compound; case; method; remark; bond cleavage energy at 0 K [eV]
dissociation of IrHF into IrH and F in the gas phase; -; r2SCAN-D4//ωB97X-D3(BJ); "not checked against measurements; a ground state's spin is unsure"; 4.06
the gas-phase dissociation AlH2(NHtBu) → AlH(NHtBu) + H; -; B2GP-PLYP-D3(BJ)//ωB97X-D3(BJ); not checked against measurements; 3.55
the gas-phase dissociation RuCpEt → RuCp + C2H5; -; r2SCAN-D4//ωB97X-D3(BJ); not checked against measurements; 3.08
cleavage of the ZrCl3–NC4H8 bond in gas-phase ZrCl3(NC4H8); ligand: pyrrolidino; PBE0-D3(BJ)//ωB97X-D3(BJ); not checked against measurements; 3.73
gas-phase dissociation ZnEt(SH) → ZnEt + SH; -; CCSD(T)//ωB97X-D3(BJ); not checked against measurements; 3.72
the gas-phase dissociation AlCl2(AsH3) → AlCl2 + AsH3; -; ωB97M-V//ωB97X-D3(BJ); not checked against measurements; 0.35
dissociation of GaCl2(OSiH3) into GaCl(OSiH3) and Cl in the gas phase; -; PBE0-D3(BJ)//ωB97X-D3(BJ); not checked against measurements; 4.11
gas-phase dissociation Zr(NEtMe)4 → Zr(NEtMe)3 + NEtMe; -; ωB97M-V//ωB97X-D3(BJ); not checked against measurements; 3.85
dissociation of TaO2H into Ta(O)H and O in the gas phase; -; CCSD(T)//ωB97X-D3(BJ); "not checked against measurements; a ground state's spin is unsure"; 7.31
the gas-phase dissociation SiF4(PMe3) → SiF4 + PMe3; -; B2GP-PLYP-D3(BJ)//ωB97X-D3(BJ); not checked against measurements; 0.18
gas-phase dimer dissociation [InI3]2 → 2 InI3; -; r2SCAN-D4//ωB97X-D3(BJ); not checked against measurements; 0.92
dissociation of BHF into BH and F in the gas phase; -; B2GP-PLYP-D3(BJ)//ωB97X-D3(BJ); not checked against measurements; 6.43
the gas-phase dissociation BH(OMe) → B(OMe) + H; -; PBE0-D3(BJ)//ωB97X-D3(BJ); not checked against measurements; 2.50
dissociation of GeCl3(OSiH3) into GeCl2(OSiH3) and Cl in the gas phase; -; PBE0-D3(BJ)//ωB97X-D3(BJ); not checked against measurements; 3.82
the gas-phase dissociation SiFCl2I → SiFClI + Cl; -; PBE0-D3(BJ)//ωB97X-D3(BJ); not checked against measurements; 4.55
gas-phase dissociation S(OH)(OEt) → S(OH) + OEt; -; B2GP-PLYP-D3(BJ)//ωB97X-D3(BJ); "not checked against measurements; a structure keeps a stray imaginary mode"; 2.68
the gas-phase dissociation IrCl(NH2) → IrCl + NH2; -; CCSD(T)//ωB97X-D3(BJ); "not checked against measurements; a ground state's spin is unsure; spin-contaminated"; 3.56
the gas-phase dissociation Co(acac)2 → Co(acac) + acac; acac: acetylacetonato; r2SCAN-D4//ωB97X-D3(BJ); not checked against measurements; 4.52
gas-phase dissociation Mg(OH)(OtBu) → Mg(OtBu) + OH; -; r2SCAN-D4//ωB97X-D3(BJ); not checked against measurements; 4.43
gas-phase dissociation GeMe → Ge + CH3; -; B2GP-PLYP-D3(BJ)//ωB97X-D3(BJ); "not checked against measurements; an atom's spin-orbit lowering may be too small"; 2.56
the gas-phase dissociation YMe2(OH) → YMe2 + OH; -; PBE0-D3(BJ)//ωB97X-D3(BJ); not checked against measurements; 5.22
dissociation of SiH2I into SiH2 and I in the gas phase; -; B2GP-PLYP-D3(BJ)//ωB97X-D3(BJ); not checked against measurements; 2.34
gas-phase dissociation TaF4(NHtBu) → TaF3(NHtBu) + F; -; ωB97M-V//ωB97X-D3(BJ); not checked against measurements; 6.14
the gas-phase dissociation InF(NH2)2 → InF(NH2) + NH2; -; ωB97M-V//ωB97X-D3(BJ); not checked against measurements; 3.00
the gas-phase dissociation Ru(allyl)Br(CO)3 → RuBr(CO)3 + allyl; -; PBE0-D3(BJ)//ωB97X-D3(BJ); not checked against measurements; 2.47
gas-phase dissociation SiMeF2 → SiF2 + CH3; -; r2SCAN-D4//ωB97X-D3(BJ); not checked against measurements; 1.94
gas-phase dissociation Ru(allyl)Br(CO)2 → Ru(allyl)(CO)2 + Br; -; ωB97M-V//ωB97X-D3(BJ); not checked against measurements; 2.52
gas-phase dissociation V(vinyl)Cl3 → V(vinyl)Cl2 + Cl; -; B2GP-PLYP-D3(BJ)//ωB97X-D3(BJ); not checked against measurements; 3.44
cleavage of the Mo(CO)2(PF3)–CO bond in gas-phase Mo(CO)3(PF3); -; PBE0-D3(BJ)//ωB97X-D3(BJ); not checked against measurements; 1.70
gas-phase dissociation GaH(NMe2) → Ga(NMe2) + H; -; PBE0-D3(BJ)//ωB97X-D3(BJ); not checked against measurements; 1.30
gas-phase dissociation WO(OMe) → WO + OCH3; -; ωB97M-V//ωB97X-D3(BJ); "not checked against measurements; a ground state's spin is unsure"; 4.28
gas-phase dissociation HfCl2(NEt2) → HfCl(NEt2) + Cl; -; PBE0-D3(BJ)//ωB97X-D3(BJ); "not checked against measurements; the spin-orbit correction may lower a closed shell slightly too much"; 5.27